Tm$_2$Fe$_{17}$B$_3$ (R$\bar{3}$m) | DFT (PBE) | unit-cell parameter a: 8.666 Å | c: 12.50 Å
Co3Pt2Ni3 (P-4m2), +1% biaxial strain in the (001) plane | DFT (PBEsol) | unit-cell parameter a: 3.648 Å | c: 7.084 Å | ρ$_{calc}$: 13.09 g/cm^3 | mean NN distance: 2.537 Å | minimum first-shell distance around Co: 2.531 Å | longest center-to-vertex distance in the Co coordination polyhedron: 2.579 Å